formula & space group & theory & highest zone-centre vibration of the computed cell [cm⁻¹] \\
\hline
delafossite LuAgO2 & R-3m & DFT (PBEsol) & 619.3 \\